Computed values

Formula	Space group	Case	Method	Remark	Result	experiment
tungsten(IV) sulfide	-	2D sheet, in-plane strain: +4%, biaxial	HSE06 hybrid DFT	-	IP 6.07 eV	-
CuBiS₂	Amm2	-	vdW-DF-C09	-	formation enthalpy -0.25 eV/atom	CuBiS2 (Pnma): formation enthalpy -138.2 kJ/mol (298 K, EMF)
RuFe₅Pt₂	Cmmm	-	WC	-	calculated VBM–CBM gap 0.00 eV	-
Ti₄AlN₃ MAX phase	-	[0001] axis strained uniaxially by -3%	DFT (PBEsol)	-	total energy per atom referenced to zero strain 10.91 meV atom⁻¹; uniaxial stress (tension positive) -10.68 GPa	-
HfTi₂GeO₈	Cm	-	DFT (PBE)	-	mean atomic volume 12.2 Å³/atom	-
Sr₂SeSO₆	Pm	-	revPBE	doubtful: it includes the strain energy of another functional's geometry	formation enthalpy -1.83 eV/atom	-
TiW₃	P2/m	[001] axis strained uniaxially by -1.5%	DFT-LDA	-	density of states within about 0.2 eV of the Fermi energy 0.819 states/eV per atom; total energy per atom referenced to zero strain 2.954 meV atom⁻¹; uniaxial stress (tension positive) -4.260 GPa	-
CaMn2Pb2	I4/mmm	spins alternating (100) planes	LDA (VWN)	doubtful: it includes the strain energy of another functional's geometry	total energy relative to the ferromagnetically initialized calculation -151.5 meV per Mn atom	-